Simulation summary

Rb3Rh2I9(10-10) surface in #194 (against: TiO2) was studied in band alignment (HSE06, as a correction to r2SCAN+rVV10) (remark: about 0.3 eV less on a face of like energy), where its HSE06 electron injection barrier from rutile TiO2 at the most stable facet equals 0.87 eV.
Th2ZrO6 in #164 was studied in HSE06 hybrid DFT, where its calculated energy band gap equals 5.51 eV.
Mg16Cd7SnSe8S16 in #6 was studied in r2SCAN meta-GGA, where its high-frequency dielectric constant ε_∞ (r2SCAN) equals 4.64.
Within r2SCAN+rVV10, K2MgNb2O4F6 in #42 is found to have a mean atomic volume of 12.6 Å³ per atom.
La2GeTe in P42/mmc (face: (0 0 1)) was studied in r2SCAN+rVV10, with faces that a learned potential relaxed and DFT didn't, where its energy of formation of a 5 nm nanocrystal based on surface slabs optimised with an ML potential instead of DFT equals -1.271 eV per atom.
Within r2SCAN+rVV10, Bi31TcAs16TeS31 in #6 (remark: the magnetic order is undecided) is found to have a net magnetic moment μ of 0.00 μB/atom.
Within DFT (PBEsol), LiHf2N3(0001) surface in #164 is found to have an E_vac − E_VBM of 3.35 eV.
Within HSE06 hybrid DFT, rossite (CaV2O6·4H2O) is found to have a calculated minimum direct band gap of 4.72 eV.
Ba2Sr2Ga2TiTeO12 in #166 was studied in r2SCAN meta-GGA, where its formation energy with respect to competing phases equals 49 meV per atom.
Within RPBE, ScZrNi in #127 (compare: structure) is found to have a volume V from the Hammer–Hansen–Nørskov functional (RPBE) of 19.36 Å³ per atom, a RPBE formation energy of -0.285 eV per atom and a highest RPBE on-site magnetic moment of 0.00 μB.
Ac2Au(001) surface in #62 was studied in r2SCAN meta-GGA, where its surface energy γ equals 0.69 J m-2.
TiGeF6 in #1 was studied in r2SCAN meta-GGA, where its bulk modulus K equals 10 GPa.